Simulation summary

formula & case & functional & remark & F-Cl bond distance [Å] & height above the topmost non-hydrogen atom of the adsorbate-free surface [Å] \\
\hline
Si(100)-(2×1), with one OH and one H on each dimer, and every OH on the same side of the row & F atom (in a molecule with no bond to the surface; bonded to Cl) of intact adsorbed ClF3, coverage 0.85 per nm² & r2SCAN+rVV10 & the surface is metastable, as it has a lower form; at best metastable, as a reacted form is lower & 1.66 & 3.2 \\